Task: estimate the PBEsol result for tetragonal Hg<sub>2</sub>Be<sub>2</sub>S<sub>3</sub>Te (P4mm).
Answer: electronic density of states near the Fermi level (within about 0.2 eV) 0.274 states/eV per atom